Simulation summary

## solid Y(hmds)(C5Me5)2, molecular crystal, P-3 symmetry, primitive-cell Z = 6, hypothetical structure with the La analogue as template
rev-vdW-DF2 results
Y-N bond length (avg.): 2.254 Å
Y-C bond length (avg.): 2.703 Å
shortest non-bonded C...H distance between molecules: 2.55 Å
shortest intermolecular H···H distance: 2.13 Å
shortest intermolecular C···C distance: 3.47 Å